DFT results

When SnMg$_{2}$As$_{2}$ (P-3m1) is calculated with HSE, the magnetization M is 0.00 μ_B/atom.